| Formula | Space group | System | Functional | Result |
|---|---|---|---|---|
| Pt<sub>2</sub>ZnAl<sub>2</sub> | P-3m1 | at a pressure of 8 GPa | r2SCAN | volume 15.3 Å³ per atom |
| ZrAgIn | P-62m | - | LDA | formation energy -0.25 eV per atom |
| CsRbOsO<sub>4</sub> | I-4 | - | MACE-MPA-0 (machine-learned potential) | shear modulus (Hill average) 3.16 GPa; Young's modulus (Hill average) 8.96 GPa; elastic constant C11 34.47 GPa; elastic constant C12 14.24 GPa; elastic constant C13 11.36 GPa; elastic constant C33 22.53 GPa |
| K<sub>4</sub>MgAsP | R3m | - | PBEsol | volume 36.6 Å³ per atom |
| Mg<sub>2</sub>CdAs<sub>2</sub>O<sub>8</sub> | P-1 | - | PET-OMat-S (machine-learned potential) | lowest optical phonon at the zone centre (negative if imaginary) -44.16 cm⁻¹ |
| Ti2NbRuN4 | P-6m2 | - | PBEsol | density of states within about 0.2 eV of the Fermi level 0.452 states/eV per atom |
| tetragonal BaO<sub>2</sub> | I4/mmm | - | PBEsol | calculated smallest direct gap 2.094 eV |
| B<sub>4</sub>P<sub>3</sub>As | P3m1 | - | GFN1-xTB (tight binding) | electron effective mass 0.54 electron masses |